Computed values

According to B2GP-PLYP-D3(BJ)//ωB97X-D3(BJ), the gas-phase dissociative ionization e⁻ + ScCl2(NMe2) → ScCl2⁺ + NMe2 + 2 e⁻ (remark: not checked against measurements) has a thermochemical threshold Eth(0 K) of 11.13 eV.
At the r²SCAN+rVV10 with HSE06 band edges level, a Sb-for-Se substitution in Ge₄Se₃S (space group P-1) (ordered alloy phase, 2i site with 3 Ge in the first coordination shell, ⟨d⟩ = 2.57 Å, atoms exchanged with pure-element reservoirs) (remark: not checked against measurements) shows a formation energy with the Fermi level at midgap of 1.33 eV and a defect charge state q (EF at midgap) of -1 e.